First-principles data

ZrSiO4 (space group I41/amd), Na on Si's site
functional: HSE06
remark: this charge state isn't settled
Na–O nearest-neighbour bond length for charge +3: 2.16 Å
Na displacement from the ideal lattice site, charge state +3: 1.70 Å
Na–O nearest-neighbour bond length for charge +2: 2.00 Å
Na displacement from the ideal lattice site, charge state +2: 1.78 Å
Na–O nearest-neighbour bond length for charge +1: 1.99 Å
Na displacement from the ideal lattice site, charge state +1: 1.65 Å